First-principles data

Zr₃Si₃N₈ (Pm); DFT-PBE (remark: doubtful); direction-averaged hole mass m_h (harmonic mean) 1.710 m₀
Li6AsPO8 (Pm); DFT-PBEsol; mass density 2.841 g/cm3; average nearest-neighbor distance 1.748 Å; a-axis length 4.895 Å; b lattice parameter 6.197 Å; lattice parameter c 5.309 Å; cell angle beta (conventional cell) 90.21 deg